crystal, case, theory, remark, C_Q(¹¹⁵In) [MHz]
low-density amorphous structure of InGaZnO4 at 4.75 grams per cubic centimetre, "In atom (bonded to 5 O; to 6 O without the defect; 2.72 Å from the defect) at an O vacancy holding one H (charge +1; as H on metal; the missing O was bonded to 2 In and 1 Ga; nearest metals Ga at 1.8 Å, In at 2.3 Å, In at 2.7 Å, Zn at 3.2 Å and In at 3.5 Å)", LAK on r2SCAN geometries, "such values missed their lab check, which had only other elements; a learned potential made the glass", 307